K2ZnCoF6 in Fm-3m by r2SCAN+U → electron DOS mass mde 34 m₀, NC (300 K) 4.9e+21 per cm³, separation between the lowest conduction band and the next one of the same spin 0.41 eV, mh 28 m₀, hole DOS effective mass 15 m₀, Nv at 300 K 1.5e+21 per cm³
CsYCoCl6 in C2 by r2SCAN+U+rVV10 → electron DOS mass mde 11 m₀, NC (300 K) 9.7e+20 per cm³, separation between the lowest conduction band and the next one of the same spin 0.61 eV, exchange splitting between the conduction band minima of the two spin channels 1.60 eV, mh 8.5 m₀, hole DOS effective mass 6.5 m₀
MnGa2S4 in P-42m by r2SCAN meta-GGA → electron DOS mass mde 0.32 m₀, NC (300 K) 4.5e+18 per cm³, separation between the lowest conduction band and the next one of the same spin 0.08 eV, mh 1.0 m₀, hole DOS effective mass 3.7 m₀, Nv at 300 K 1.8e+20 per cm³
RbInCrBr6 in P312 by r2SCAN+U+rVV10 → electron DOS mass mde 12 m₀, NC (300 K) 1.1e+21 per cm³, separation between the lowest conduction band and the next one of the same spin 0.03 eV, mh 15 m₀, hole DOS effective mass 17 m₀, Nv at 300 K 1.7e+21 per cm³
Sr2MnZrS5 in Cmc21 by r2SCAN meta-GGA → electron DOS mass mde 1.2 m₀, NC (300 K) 3.3e+19 per cm³, separation between the lowest conduction band and the next one of the same spin 0.16 eV, mh 5.2 m₀, hole DOS effective mass 6.5 m₀, Nv at 300 K 4.2e+20 per cm³
Li4OsTcO6 in C2 by r2SCAN meta-GGA → electron DOS mass mde 21 m₀, NC (300 K) 2.4e+21 per cm³, separation between the lowest conduction band and the next one of the same spin 0.34 eV, mh 27 m₀, hole DOS effective mass 21 m₀, Nv at 300 K 2.5e+21 per cm³
PbMnInCl5 in C2/c by r2SCAN+U+rVV10 → electron DOS mass mde 1.8 m₀, NC (300 K) 6.2e+19 per cm³, separation between the lowest conduction band and the next one of the same spin 0.14 eV, mh 9.7 m₀, hole DOS effective mass 8.6 m₀, Nv at 300 K 6.3e+20 per cm³
BaCeP2 in R-3m by r2SCAN+rVV10 → electron DOS mass mde 20 m₀, NC (300 K) 2.3e+21 per cm³, energy separation to the next conduction band 0.02 eV, mh 1.2 m₀, hole DOS effective mass 3.1 m₀, Nv at 300 K 1.4e+20 per cm³
AgBiMnCl6 in P-31c by r2SCAN+U+rVV10 → electron DOS mass mde 1.4 m₀, NC (300 K) 4.3e+19 per cm³, separation between the lowest conduction band and the next one of the same spin 0.03 eV, mh 3.1 m₀, hole DOS effective mass 4.9 m₀, Nv at 300 K 2.7e+20 per cm³
C14H14B2CuN2O8S4 in P-1 by r2SCAN+rVV10 → electron DOS mass mde 14 m₀, NC (300 K) 1.3e+21 per cm³, separation between the lowest conduction band and the next one of the same spin 0.19 eV, exchange splitting between the conduction band minima of the two spin channels 0.18 eV, hole DOS effective mass 11 m₀, Nv at 300 K 8.8e+20 per cm³
YAgS2 in P2/m by r2SCAN meta-GGA → electron DOS mass mde 1.5 m₀, NC (300 K) 4.6e+19 per cm³, energy separation to the next conduction band 0.20 eV, mh 0.73 m₀, hole DOS effective mass 1.1 m₀, Nv at 300 K 2.9e+19 per cm³
K3GaS3 in P21/c by r2SCAN+rVV10 → electron DOS mass mde 0.35 m₀, NC (300 K) 5.2e+18 per cm³, energy separation to the next conduction band 0.23 eV, mh 4.9 m₀, hole DOS effective mass 6.5 m₀, Nv at 300 K 4.2e+20 per cm³